Simulation summary

r2SCAN, of the electrons alone, at long wavelengths gives CsBi₅S₈ (C2/m) a birefringence of 0.471 and a refractive index of 3.049.

HSE06, of the electrons alone, at long wavelengths predicts that HgBF₄ (C2/m) has a birefringence of 0.216 and a refractive index of 1.517.

r2SCAN, of the electrons alone, at long wavelengths gives defect chalcopyrite CdGa₂Se₄ a birefringence of 0.007 and a refractive index of 2.576.

r2SCAN, of the electrons alone, at long wavelengths gives LiAgGe₂Te₃ (R3m) a birefringence of 1.046 and a refractive index of 5.120.